Calculated properties

Calculations on layered hexagonal (held flat) AlN with Mg on 8.33% of the cation sites and Ti on 8.33% of the cation sites (clamped to the wurtzite phase's (0001) plane at +1% biaxial strain, one quasi-random Al40Mg4Ti4N48 cell) with r2SCAN+rVV10 yield an effective coordination number of Al of 3.8, a mean bond length of Al of 1.861 Å, an effective coordination number of Mg of 4.2, a mean bond length of Mg of 1.990 Å, an effective coordination number of Ti of 4.2 and a mean bond length of Ti of 1.917 Å.

Calculations on the reaction O-H* + Cu(acac)2 → O-Cu(acac)* + Hacac (first ligand exchange) on α-phase Al2O3(0001) surface after hydroxylation, with an areal density of bridging OH of 15.3 nm⁻² (1.37 nm² cell) with r2SCAN+rVV10 (remark: not checked against measurements) yield an adsorption energy before reaction (negative if bound) of -1.87 eV, a reaction energy (from the separated reactants to the separated products) of 0.40 eV, a reaction energy (from the separated reactants to the separated products, at the best site found) of 0.01 eV, a reaction energy (from the separated reactants to the adsorbed products, before desorption) of -0.61 eV and a desorption energy of the gaseous product of 1.00 eV.